DFT results

Within hybrid DFT (HSE06), SnCd3STe3 [P3m1] (-1.6% biaxial strain in the (11-20) plane) is found to have a cell volume per atom of 33.5 Å³/atom.
Within DFT (r2SCAN), Zr2ScFe2Cu [I4mm] (+2.4% biaxial strain in the (110) plane) is found to have a cell volume per atom of 16.6 Å³/atom.
Within PBEsol+DMFT, orthorhombic PdSi (+1.5% uniaxial strain along [010]) is found to have a long-time d-shell moment in the paramagnet (maximum over sites) of 0.000 Bohr magnetons, a maximum equal-time d-shell moment of 0.780 Bohr magnetons and a ratio of the quasiparticle effective mass to the band mass of 1.012.
Within DFT (r2SCAN), Nb2V2Pt [P2/m] is found to have a unit cell dimension a of 5.229 angstrom, a length of lattice vector b of 4.400 angstrom, a cell length c of 6.879 angstrom, a theoretical density of 10.34 g/cc, a mean nearest-neighbour (NN) spacing of 2.647 angstrom and an angle β between the conventional lattice vectors a and c of 101.5 deg.
NaLa2TaO6 [P21/c] (+2.4% biaxial strain in the (100) plane) was studied in PET-OMat-S (machine-learned potential), where its cell volume per atom equals 14.7 Å³/atom.
Sc5Sb4Se [I4/m] was studied in PET-OMAD-S (machine-learned potential), where its softest optical mode frequency at q = 0 (negative if unstable) equals 59.85 cm-1.
NaCdI3 [R-3] (-1% biaxial strain in the (0001) plane) was studied in PBEsol+D3(BJ) (remark: doubtful), where its harmonic mean of the directional hole effective masses equals 0.984 mₑ.
Within DFT-PBEsol, AgMgPS2O2 [C2] (remark: doubtful) is found to have a harmonic mean of the directional hole effective masses of 1.504 mₑ.